[DFT (PBEsol)] In3Al2N3P2 (Cm), (010) surface, 5.4 Å film: ionization potential (IP) = 5.00 eV
[DFT (PBEsol)] ScRhNi4 (No. 216), Cu on the Ni site, substituted fraction x = 1/16: a = 6.660 Å, avg. dopant–NN distance (6 neighbors) = 2.371 Å, lattice volume change on a per-atom basis = 0.420 %
[DFT (PBEsol)] Ga3AlSeTe5 (Cm), Sb substituting for Se, 1 in 5: energy of substitution = 1.41 eV
[DFT (r2SCAN)] Ni2Ag2In5Bi (No. 156): DOS within ~0.2 eV of EF = 0.459 states/eV per atom
[DFT (r2SCAN)] Zr2N (No. 164), neutral interstitial C, N-rich limit, 27-atom supercell: energy of formation = -2.16 eV
[r²SCAN+rVV10] Sc4NiCu3 (No. 123), neutral Sc vacancy (8-fold site), 32-atom supercell, elemental reference states: energy of formation = 2.76 eV
[hybrid DFT (HSE06)] Rh8Ni (I4/mmm), (110) surface, 5.6 Å film: calculated VBM–CBM gap = 0.00 eV
[hybrid DFT (HSE06)] YbAu3 (Pmmn), (001) surface, 5.2 Å film (remark: doubtful: the cells may differ in a second way, such as a distortion that only some of them made, so their differences needn't come from the stated change): DOS within ~0.2 eV of EF = 0.232 states/eV per atom
[DFT (PBEsol)] Mg2Ir3Sb (P-3m1), (10-10) surface, 7.7 Å film: work function φ = 4.23 eV
[DFT (PBEsol)] NbW2MoB4 (No. 38), neutral B vacancy (site 1 of 3), 24-atom supercell, elemental reference states: energy of formation = 1.61 eV
[DFT (PBEsol)] FeRh4AuGa2 (P4/mmm): DOS within ~0.4 eV of EF = 0.782 states/eV per atom, spin polarization around the Fermi energy = 4.57 %, largest single-site spin moment (m_max) = 3.110 Bohr magnetons
[rMS-RPBEl] In2Se(0001) surface (No. 164), 11.1 Å thick film: DOS within ~0.2 eV of EF = 0.430 states/eV per atom